Task: estimate the r²SCAN result for an extra C atom in amorphous Ta50N32O18 (in one cell, at the highest saddle of the easiest endless path, with nearby atoms Ta 2.02, Ta 2.03, Ta 2.16, Ta 2.20 Å away, without zero-point energy) (remark: not checked against measurements; a cell of the glass isn't fully settled; the settled glass's own saddles weren't calculated, which makes the barrier unsure; a most stable site has a host atom moved to another place, and a lower one may have been missed; for H in metallic glasses such barriers are mostly above the measured ones; a learned potential made the glass).
Answer: activation energy of diffusion 3.20 eV